Computed values

crystal  space group  theory  heat of formation [eV per atom]
HfTa2TiN2  Pm  r2SCAN+SOC  -1.23